{"compound": "SnAg2Si3As6", "space_group": "P1", "method": "HSE06", "remark": "doubtful: it includes the strain energy of another functional's geometry", "AgSn2As3–AgSi2As3 mixing energy (Cc endmembers as reference) [meV atom⁻¹]": 13.18}